With hybrid DFT (HSE06), we obtain for TiRuHf₂O₈ (Cmmm) (lattice parameters set to Hf₂ZrTiO₈ values) a largest spin moment on one atom of 1.623 μB.
Calculations on Mn₃Mg₃Se₄Te₂ (P3m1) (lattice parameters set to Mg₃Zn₃Se₄Te₂ values) with HSE12 yield a largest spin moment on one atom of 4.555 μB.